DFT results

* Cu₄Ge₂SeSTe₄ (space group Cm): PET-OMAD-S (machine-learned potential) energy of formation -0.1 eV/atom